Calculated properties

RPBE on rescaled rev-vdW-DF2 geometries predicts that Sn in place of one Ir atom 4.4 Å below the Ir(111) surface (remark: the same calculation in rev-vdW-DF2 missed its lab check on pure metals) has a substitution energy E_sub (Sn from solid α-Sn, Ir to solid Ir) of 0.83 eV.
HSE06 (partly with r2SCAN force constants) + T-matrix and Boltzmann transport predicts that the Be_Al defect in aluminum arsenide (AlAs) (charge state -1, free-carrier scattering neglected) (remark: the same calculation in r2SCAN missed its lab check on dopants that give free carriers; the defect's scattering is probably a little low) has a κ_L at 300 K with 1 × 10¹⁷ defects/cm³ of 100 W/m-K, a lattice thermal conductivity at 300 K for a defect concentration of 1 × 10¹⁸ cm⁻³ of 99.7 W/m-K, a phonon thermal conductivity at 300 K and a defect density of 1 × 10¹⁹ cm⁻³ of 96.1 W/m-K, a phononic thermal conductivity at 300 K with 1 × 10²⁰ defects per cubic centimeter of 75.6 W/m-K and a phonon heat conductivity for 1 × 10²¹ defects per cubic centimeter at 300 K of 39.0 W/m-K.
PBEsol predicts that the Ni_i defect in c-boron nitride (charge-neutral) (remark: rough, as a distortion around the defect is nearly unstable) has a Ni self-force constant along the softest principal axis of 18.3 eV/Å², an intermediate principal on-site spring constant k_mid of nickel of 29.5 eV/Å² and an on-site force constant of Ni along the stiffest direction of 55.2 eV/Å².
scalar-relativistic r2SCAN gives an isolated neutral Li–Pb atom pair (energetically lowest electronic state obtained) a HOMO energy at 0.125 Å of -6.17 eV, a HOMO energy at 0.15 Å of -6.09 eV, a HOMO energy at 0.2 Å of -6.05 eV, a HOMO energy at 0.25 Å of -5.98 eV, a HOMO energy at 0.3 Å of -5.79 eV and a HOMO energy at 0.35 Å of -5.61 eV.
harmonic transition-state theory on r2SCAN+rVV10//rev-vdW-DF2 gives Si3H8* decomposition to SiH3SiH2* + SiH3* on an Si-terminated PtSi(011) slab with axes labelled so that b < a < c (remark: the same calculation in rev-vdW-DF2 missed its lab check on barriers) a log10 of the forward rate constant in s⁻¹ at 200 °C of 7.0, a log10 of the forward rate constant in s⁻¹ at 300 °C of 7.9, a log10 of the forward rate constant in s⁻¹ at 400 °C of 8.6, a lg(k_rev/s⁻¹) at 300 °C, site-normalised, unit coverages of -7.9 and a log10 of the reactive sticking probability at 300 °C of -4.3.
r2SCAN+rVV10 gives a 180° domain wall on the (010) plane of Pca2_1 Hf0.5Zr0.5O2 (with the tetragonal pattern kept and the polar layers in register, cations ordered in planes that alternate along b) (remark: not checked against measurements) a domain wall energy of 368.5 mJ/m², a domain-wall migration barrier for a one-step shift of the whole wall, with O staying in its cation tetrahedron of 49.9 mJ/m², a critical electric field for barrier-free sideways motion of the whole domain boundary at 0 K, with no O leaving its cation tetrahedron of 1.8 MV/cm, a change of P across the DW, with O remaining inside its cation tetrahedron of 108.1 μC/cm2 and an expansion normal to the domain wall of 9 pm.
r2SCAN+rVV10 gives MoCl5 adsorbed on a full inhibitor layer of aniline (bound by aniline → aniline*; 1.8 per nm²), less one molecule per cell, on bare (111) face of platinum (supercell area of 1.67 nm²) a shortest Cl–Pt distance between the molecule and the surface (Cl in the molecule, Pt in the surface) of 2.43 Å, a shortest Mo–Pt distance between the molecule and the surface (Mo in the molecule, Pt in the surface) of 2.56 Å, a precursor Mo height relative to the top of the undisturbed layer (highest heavy atom) of -0.5 Å and a total Bader charge of the adsorbed molecule of -0.83 e.
r2SCAN on r2SCAN+rVV10 geometries predicts that one HCl molecule in vitreous Si4O5N2 (site of lowest insertion energy in one supercell, nearest atom of the unperturbed glass 2.76 Å from its center, tightest contact H–O 1.61 Å) (remark: not checked against measurements; a learned potential made the glass; for the intact gas, which may also react with the glass) has an energy of solution from the gas phase (negative if energetically favourable) of 0.04 eV.
r²SCAN predicts that an O atom (bonded to 1 In, 1 Ga and 1 Zn; to 2 In, 1 Ga and 1 Zn without the defect; 2.86 Å from the defect) at interstitial H (charge -1; as a hydroxyl; nearest metals Ga at 2.4 Å, Zn at 2.5 Å, In at 3.1 Å, Ga at 3.4 Å and Zn at 3.6 Å) in low-density amorphous InGaZnO4 (5.53 g/cm³) (remark: such values missed their lab check; a learned potential made the glass; metals trap two of the electrons, and in HSE06 such forms are almost never as stable as charge +1; includes a lasting rearrangement of the glass) has a C_Q(¹⁷O) of 4.70 MHz and a quadrupolar asymmetry of 0.19.
r2SCAN+rVV10 + harmonic transition-state theory on rescaled r2SCAN geometries and vibrations predicts that N migration by the interstitial mechanism in IrAl (Pm-3m) (remark: not checked against measurements; the real crystal is probably full of vacancies, unlike this ideal one; most of the impurity would be trapped at vacancies, so a measured diffusivity would be lower) has a log10 of the diffusion coefficient in m²/s at 100 °C of -14.4, a log10 of the diffusion coefficient in m²/s at 400 °C of -11.0, a log10 of the diffusion coefficient in m²/s at 800 °C of -9.4, an Arrhenius activation energy E_a of diffusion at 400 °C of 0.57 eV and a log₁₀ of the diffusivity prefactor in m²/s at 400 °C of -6.7.
LAK on r2SCAN geometries gives a Zn atom (bonded to 4 O; 2.46 Å from the defect) at interstitial H (charge -1; as H on metal; nearest metals Zn at 1.6 Å, Zn at 1.8 Å, Zn at 1.8 Å, Zn at 2.5 Å and Zn at 3.3 Å) in amorphous In-Zn oxide (In:Zn = 1:3) (remark: such values missed their lab check; a learned potential made the glass; usually not the lowest form at this charge) a zinc-67 quadrupolar coupling C_Q of -12.3 MHz.
r2SCAN ΔSCF on r2SCAN+rVV10 geometries gives a surface Zr atom (bonded to 6 O, and to N of the adsorbate; 1.2 Å below the adsorbate-free surface's top heavy atom) beside reacted trisilylamine (split into SiH3 (on O) and H6NSi2 (on Zr)) on clean m-ZrO2(-111) (0.75 nm⁻² coverage) (remark: its lab check passed, but had no case like this; other products may be lower; less sure for a transition metal in a compound) a Zr 3d5/2 chemical shift referenced to the substrate's own Zr 3d5/2 line of -0.27 eV, a Zr 3d5/2 XPS shift due to initial-state effects, measured from the substrate's own peak of -0.28 eV and a Zr 3d5/2 XPS shift due to final-state effects, measured from the substrate's own peak of 0.01 eV.
PBEsol on rescaled r2SCAN geometries gives decohesion between adjacent (311) planes in titanium mononitride (TiN) (Fm-3m, #225) (cut with steps, periodic cell with sides 5.18 and 5.98 Å and included angle 107°) (remark: not checked against measurements) a relaxed cleavage energy (sum over both faces, most stable structure found in r2SCAN) of 5.12 J/m2.
rev-vdW-DF2//r2SCAN+rVV10 predicts that the reaction BuPO3H2 → C4H10O3P* + H* (by C-H scission; BuPO3H2 = butylphosphonic acid) on bare Ru(0001) (1.01 nm² cell) (remark: r2SCAN+rVV10 missed its lab check on barriers; crowded by its periodic images) has an activation barrier from the adsorbed state of 0.69 eV and a transition-state energy relative to the separated reactants of -0.77 eV.
RPBE//rev-vdW-DF2 predicts that PO_ads → O_ads + P_ads on Al3Ta(110), Al-terminated (remark: the saddle is mainly another motion than the bond's breaking) has an activation energy from the adsorbed reactant of 0.21 eV.
rev-vdW-DF2//PBE0-D3(BJ) predicts that the gas-phase reaction HMe-amd → CH3NCCH2 + CH3NH2 (HMe-amd: N,N'-dimethylacetamidine) (remark: not checked against measurements) has a reaction enthalpy Δ_rH at T = 298 K of 143.5 kJ/mol.